{"formula": "TaTi3Si4", "sg": "Pmmm, no. 47", "xc": "PW91", "density of states within about 0.4 eV of the Fermi energy [states/eV per atom]": 0.607}
{"formula": "In2Ga4P3Sb3", "sg": "Pmm2, no. 25", "xc": "r²SCAN", "density of states within about 0.4 eV of the Fermi energy [states/eV per atom]": 0.027}
{"formula": "Si3C", "sg": "R-3m, no. 166", "case": "neutral missing Si atom (next to 3 C), cell size N_atoms = 32", "xc": "r²SCAN", "density of states within about 0.4 eV of the Fermi energy [states/eV per atom]": 0.180}
{"formula": "TlGaSeTe", "case": "As-on-Te substitution in a sheet, doped with 11.1% arsenic", "xc": "GGA-PBEsol", "density of states within about 0.4 eV of the Fermi energy [states/eV per atom]": 0.122}
{"formula": "MoAlSi", "sg": "P3212, no. 153", "xc": "MS2", "density of states within about 0.4 eV of the Fermi energy [states/eV per atom]": 0.438}
{"formula": "Co2Ta5NbS12", "sg": "P321, no. 150", "xc": "LAK", "density of states within about 0.4 eV of the Fermi energy [states/eV per atom]": 0.303}
{"formula": "RhIr3O8", "sg": "Cmmm", "xc": "RPBE", "density of states within about 0.4 eV of the Fermi energy [states/eV per atom]": 0.463}
{"formula": "Hf2TiCN2", "sg": "P-3m1", "case": "Mn substituting for Ti, 1 in 4", "xc": "GGA-PBE", "remark": "doubtful", "density of states within about 0.4 eV of the Fermi energy [states/eV per atom]": 0.326}
{"formula": "ScGaSb2", "sg": "R-3m, no. 166", "case": "Zn-on-Ga substitution, doped with 25% zinc", "xc": "revPBE", "density of states within about 0.4 eV of the Fermi energy [states/eV per atom]": 0.642}
{"formula": "HfMoAs2", "sg": "Imm2", "xc": "r²SCAN", "remark": "doubtful: the average over energy may be far from the value at the Fermi level itself, and can even change the other way", "density of states within about 0.4 eV of the Fermi energy [states/eV per atom]": 0.235}
{"formula": "W2Ti2C3Si", "sg": "P-3m1, no. 164", "case": "Nb-on-W substitution (6-fold site), doped with 25% niobium", "xc": "MS2", "density of states within about 0.4 eV of the Fermi energy [states/eV per atom]": 0.361}
{"formula": "AgTaS3", "sg": "Cmcm, no. 63", "case": "neutral missing S atom (10-fold site), cell size N_atoms = 30", "xc": "r²SCAN", "density of states within about 0.4 eV of the Fermi energy [states/eV per atom]": 0.231}
{"formula": "Hf3CN2", "sg": "P-3m1, no. 164", "case": "(0001) biaxial strain ε = +0.8% (a {111} plane of the underlying cubic structure)", "xc": "GGA-PBEsol", "density of states within about 0.4 eV of the Fermi energy [states/eV per atom]": 0.265}
{"formula": "LuH2", "sg": "I4/mmm", "case": "under -2% of biaxial strain in the (001) plane", "xc": "GGA-PBEsol", "density of states within about 0.4 eV of the Fermi energy [states/eV per atom]": 0.190}
{"formula": "ordered W0.5Mo0.5N", "sg": "P3m1, no. 156", "case": "O-on-N substitution (site 4 of 4), doped with 25% oxygen", "xc": "LDA", "density of states within about 0.4 eV of the Fermi energy [states/eV per atom]": 0.506}
{"formula": "B1 HfN", "xc": "GGA-PBEsol", "density of states within about 0.4 eV of the Fermi energy [states/eV per atom]": 0.291}